zinc bichromate (ZnCr₂O₇) [P2₁, monoclinic]; DFT-r2SCAN; bulk over shear modulus 1.45; longitudinal sound speed 3.13 km/s; transverse sound speed 1.88 km/s; mean sound speed 2.08 km/s; Debye temperature 245 K; minimum lattice thermal conductivity 0.60 W/(m K)